DFT results

formula & case & method & remark & energy of the transition state relative to the gas-phase reactant [eV] & energy of the transition state less that on the clean surface, both relative to the gas [eV] \\
\hline
*(CH$_{3}$)$_{3}$CNH$_{2}$ → *CH$_{3}$C(CH$_{2}$)(CH$_{3}$)NH$_{2}$ + *H on Mo(110) predosed with chlorine to 8.0 atoms nm⁻² & in-plane cell area 1.12 nm² & r2SCAN+rVV10//rev-vdW-DF2 & the same calculation in rev-vdW-DF2 missed its lab check on clean surfaces' barriers; the barrier may be too high, as the path starts above the reactants' lowest state & 0.91 & 1.75 \\